Simulation summary

Sr2AgAuPd2Si4 (C222, no. 21) / PBEsol / volume per atom 18.7 Å3/atom